Simulation summary

## HfZr3Pt4Al2Bi2 (space group C2, monoclinic)
vdW-DF results
remark: doubtful: it includes the strain energy of another functional's geometry
formation energy referenced to the I-42d phases of Zr2Pt2AlBi and Hf2Pt2AlBi: -0.448 meV/atom